First-principles data

Cu3In (0001) surface (P63/mmc, no. 194), film thickness 10.7 Å by DFT-r2SCAN -> ⟨d_NN⟩ 2.603 angstrom, geometric slab thickness excluding atomic radii 9.183 angstrom, shortest interatomic distance d_min 2.528 angstrom
Sc6BiSe3 (010) surface (P21/m, no. 11), film thickness 3.8 Å by DFT-PBEsol -> ⟨d_NN⟩ 2.659 angstrom, geometric slab thickness excluding atomic radii 3.701 angstrom, shortest interatomic distance d_min 2.596 angstrom
Cs2CaCd2S4 (010) surface (C2/m, no. 12), film thickness 8.4 Å by DFT-HSE06 -> ⟨d_NN⟩ 2.690 angstrom, geometric slab thickness excluding atomic radii 6.628 angstrom, shortest interatomic distance d_min 2.345 angstrom
Ir8Cu (I4/mmm), (110) surface, 17.2 Å film by DFT-r2SCAN -> ⟨d_NN⟩ 2.649 angstrom, geometric slab thickness excluding atomic radii 15.12 angstrom, shortest interatomic distance d_min 2.609 angstrom
Al3B2As5 (Imm2), (100) surface, 3.7 Å film by DFT-HSE06 -> ⟨d_NN⟩ 2.129 angstrom, geometric slab thickness excluding atomic radii 2.687 angstrom, shortest interatomic distance d_min 1.992 angstrom
Hf6CN5 (100) surface (C2/m, no. 12), film thickness 6.8 Å by DFT-PBEsol -> ⟨d_NN⟩ 2.195 angstrom, geometric slab thickness excluding atomic radii 4.673 angstrom, shortest interatomic distance d_min 2.119 angstrom
BaCu8P4 (100) surface (P-1, no. 2), film thickness 15.1 Å by DFT-r2SCAN -> ⟨d_NN⟩ 2.341 angstrom, geometric slab thickness excluding atomic radii 14.25 angstrom, shortest interatomic distance d_min 2.193 angstrom
MgTi2Pt2 (100) surface (P4/mbm, no. 127), film thickness 7.5 Å by DFT-r2SCAN -> ⟨d_NN⟩ 2.608 angstrom, geometric slab thickness excluding atomic radii 5.781 angstrom, shortest interatomic distance d_min 2.564 angstrom